Calculated properties

HSE06 gives Al2Ga3P3Sb2 (space group Imm2, no. 44) a computed band gap of 1.00 eV.

PET-OMAD-S (machine-learned potential) gives AuGeSiP3 (space group Cm, no. 8) a bulk modulus of 93 GPa.

r2SCAN predicts that CoTi3Zr3Se2 (space group P-62m, no. 189) has a density of states within about 0.2 eV of the Fermi level of 0.642 states/eV per atom.

PET-OMAD-S (machine-learned potential) gives In2ScYN4 (space group P2/m, no. 10) a lowest optical phonon at the zone centre (negative if imaginary) of 113.8 cm⁻¹, a mean lattice thermal conductivity at 300 K of 7.207 W/(m K) and a mean lattice thermal conductivity at 300 K with a single isotope of each element of 7.210 W/(m K).

LDA gives FeRuAl4 (space group Cmmm) a density of states within about 0.4 eV of the Fermi level of 0.309 states/eV per atom and an energy of mixing from RuAl2 and FeAl2 in the I4/mmm structure of 20.91 meV/atom.

PBEsol+DMFT predicts that WVNb (space group Imma, no. 74) has a largest lasting moment of a d shell in the paramagnet of 0.092 μB, a largest instantaneous moment of a d shell of 1.849 μB and a mass enhancement of the quasiparticles of 1.150.

PBEsol gives Ni3Pd2CoAs3 (space group Amm2, no. 38) a formation energy of -0.31 eV per atom.

GW (G₀W₀@PBEsol) gives titanium carbide (TiC) (space group P-6m2, no. 187) (remark: doubtful) a mean Fermi velocity of 2.796 10⁵ m/s.

LDA predicts that YCaSe2 (space group P4/mmm, no. 123) has a formation energy of -2.01 eV per atom.

GFN1-xTB (tight binding) predicts that B4PAs2Sb (space group R3m, no. 160) (remark: without LO-TO splitting) has a highest zone-center phonon of 769 cm⁻¹.

LDA gives PtCo2Fe (space group P4/mmm, no. 123) a formation energy of -0.06 eV per atom.

DD-RSH-CAM predicts that Rb2PtSe2 (space group Immm) has a computed smallest direct gap of 3.354 eV.